Computed values

Ca3PaN4 [P2/c] / r²SCAN / nearest neighbours (Pa–N): 2.22 Å / nearest neighbours (Ca–N): 2.45 Å
CsGeVI6 [C2] / r²SCAN+U+rVV10 / nearest neighbours (V–I): 2.78 Å / nearest neighbours (Ge–I): 2.95 Å / nearest neighbours (Cs–I): 3.77 Å
La$_2$ZnGa [P4/mmm] / r²SCAN / nearest neighbours (La–Ga): 3.25 Å / nearest neighbours (La–Zn): 3.28 Å
Pr$_2$Tl [Pmmn] / r²SCAN / nearest neighbours (Pr–Tl): 3.16 Å / nearest neighbours (Pr–Pr): 3.25 Å
Cs$_4$Co$_3$F$_{10}$ [P-1] / r²SCAN+U / nearest neighbours (Co–F): 1.95 Å / nearest neighbours (Cs–F): 2.93 Å
Ba$_7$Ta$_2$Nb$_4$O$_{21}$ [R-3m] / r²SCAN / nearest neighbours (Nb–O): 1.84 Å / nearest neighbours (Ta–O): 1.95 Å / nearest neighbours (Ba–O): 2.69 Å
CeUCl$_6$ [P-6] / r²SCAN+U / nearest neighbours (Ce–Cl): 2.93 Å / nearest neighbours (U–Cl): 2.93 Å
Li3CaVN3 [R-3] / r²SCAN / nearest neighbours (V–N): 1.78 Å / nearest neighbours (Li–N): 1.98 Å / nearest neighbours (Ca–N): 2.52 Å
C6H6AgN3O5 [P-1] / r²SCAN+rVV10 / nearest neighbours (N–H): 1.01 Å / nearest neighbours (C–H): 1.08 Å / nearest neighbours (O–N): 1.25 Å / nearest neighbours (C–O): 1.26 Å / nearest neighbours (C–N): 1.32 Å / nearest neighbours (C–C): 1.37 Å
Hf2PtGa2 [P4/mbm] / r²SCAN / nearest neighbours (Ga–Ga): 2.46 Å / nearest neighbours (Pt–Ga): 2.51 Å / nearest neighbours (Hf–Ga): 2.73 Å
Fe2Mo3O12 [Pbcn] / r²SCAN+U / nearest neighbours (Mo–O): 1.76 Å / nearest neighbours (Fe–O): 1.97 Å
Ti$_6$IrAs$_2$ [P-62m] / r²SCAN / nearest neighbours (Ti–Ir): 2.50 Å / nearest neighbours (Ti–As): 2.64 Å
PtSe$_2$ (platinum(IV) selenide) [Cmcm] / r²SCAN / nearest neighbours (Pt–Se): 2.49 Å
Ti2RhIr [P4/mmm] / r²SCAN / nearest neighbours (Ti–Ir): 2.69 Å / nearest neighbours (Ti–Rh): 2.69 Å
Tb$_3$ReO$_7$ [Amm2] / r²SCAN / nearest neighbours (Re–O): 1.89 Å / nearest neighbours (Tb–O): 2.22 Å
Li$_3$ScTi$_2$S$_6$ [P-1] / r²SCAN / nearest neighbours (Ti–S): 2.44 Å / nearest neighbours (Sc–S): 2.52 Å / nearest neighbours (Li–S): 2.55 Å
Na$_2$MgPt$_2$O$_6$ [C2/m] / r²SCAN / nearest neighbours (Pt–O): 2.03 Å / nearest neighbours (Mg–O): 2.05 Å / nearest neighbours (Na–O): 2.38 Å
SrPtBi2 [Cmcm] / r²SCAN+rVV10 / nearest neighbours (Pt–Bi): 2.69 Å / nearest neighbours (Sr–Bi): 3.52 Å
AgZn$_8$ [C2/m] / r²SCAN / nearest neighbours (Zn–Zn): 2.64 Å / nearest neighbours (Ag–Zn): 2.72 Å
LaCo$_2$GeP [I4mm] / r²SCAN / nearest neighbours (Co–P): 2.23 Å / nearest neighbours (Co–Ge): 2.35 Å / nearest neighbours (La–Co): 3.14 Å
YbHfIr$_2$ [P4/mmm] / r²SCAN / nearest neighbours (Hf–Ir): 2.77 Å / nearest neighbours (Yb–Ir): 3.01 Å
Sr$_2$Zn$_4$SnSi$_3$ [P-4m2] / r²SCAN / nearest neighbours (Zn–Si): 2.42 Å / nearest neighbours (Zn–Sn): 2.68 Å / nearest neighbours (Sr–Si): 3.31 Å
Y6PtS4 [Cmcm] / r²SCAN / nearest neighbours (Y–S): 2.73 Å / nearest neighbours (Y–Pt): 2.84 Å
Zr$_6$PdGe$_2$ [P-62m] / r²SCAN / nearest neighbours (Zr–Pd): 2.70 Å / nearest neighbours (Zr–Ge): 2.86 Å
Ni$_8$GeAs$_2$ [C2/m] / r²SCAN / nearest neighbours (Ni–As): 2.28 Å / nearest neighbours (Ni–Ge): 2.41 Å
Ba$_{20}$Al$_5$Ru$_7$O$_{44}$ [Pm] / r²SCAN / nearest neighbours (Al–O): 1.73 Å / nearest neighbours (Ru–O): 1.86 Å / nearest neighbours (Ba–O): 2.50 Å
Sc$_3$Pd$_2$Si$_3$ [Cmcm] / r²SCAN / nearest neighbours (Si–Si): 2.36 Å / nearest neighbours (Pd–Si): 2.42 Å / nearest neighbours (Sc–Si): 2.79 Å
LaCuAgIn [F-43m] / r²SCAN / nearest neighbours (Cu–In): 3.05 Å / nearest neighbours (La–Ag): 3.05 Å
HfRuAl [P-62m] / r²SCAN / nearest neighbours (Ru–Al): 2.55 Å / nearest neighbours (Hf–Ru): 2.77 Å
TiV$_2$W [F-43m] / r²SCAN / nearest neighbours (Ti–V): 2.69 Å / nearest neighbours (Ti–W): 2.69 Å / nearest neighbours (V–V): 2.69 Å
C$_9$H$_6$N$_2$O$_3$ [P2$_1$/c] / r²SCAN+rVV10 / nearest neighbours (C–H): 1.08 Å / nearest neighbours (O–N): 1.22 Å / nearest neighbours (C–C): 1.37 Å
Tl$_2$SrFeBr$_6$ [P-1] / r²SCAN+U+rVV10 / nearest neighbours (Fe–Br): 2.59 Å / nearest neighbours (Sr–Br): 2.99 Å / nearest neighbours (Tl–Br): 3.30 Å